HSE06 + one-dimensional multiphonon theory gives Ag_Hf in monoclinic hafnium oxide (μ_tot(q = +1) = 0 μB, μ_tot(q = 0) = 1 μB) (remark: one charge is never the lowest (negative U); the carrier changes its orbital on the way; one vibration describes it poorly; from an extrapolated curve; other routes probably dominate; such values missed their lab check badly, and real capture can be far faster) a direct NMP electron capture cross section, 300 K, charge state +1 of 8.4e-18 cm², a direct NMP electron capture cross section, 150 K, charge state +1 of 1.6e-17 cm², a direct NMP electron capture cross section, 450 K, charge state +1 of 6.1e-18 cm², an electron capture coefficient C_n at 300 K by direct multiphonon capture, initial charge state +1 of 7.8e-11 cm³/s and a thermal activation energy of σ_n near 300 K, electron capture at q = +1 of -0.02 eV.